Computed values

(100)-oriented ordered W0.5Mo0.5 surface (space group P4/nmm, tetragonal), 11.1-Å-thick slab
functional: N12
computed E_g: 0.0 eV

Ca2O7Ru2 (space group I41/amd, tetragonal), Ga replacing Ca (Ga_Ca), substitution level 1/8
functional: PBEsol
near-Fermi-level density of states (DOS, window half-width ≈ 0.4 eV): 0.542 states/eV per atom

L12 Co3Ta
functional: SOGGA
near-Fermi-level density of states (DOS, window half-width ≈ 0.4 eV): 1.080 states/eV per atom

Pb5SnS4Se2 (space group P-3m1), (10-10) surface, 10.9 Å film
functional: PBEsol
ionization potential: 4.7 eV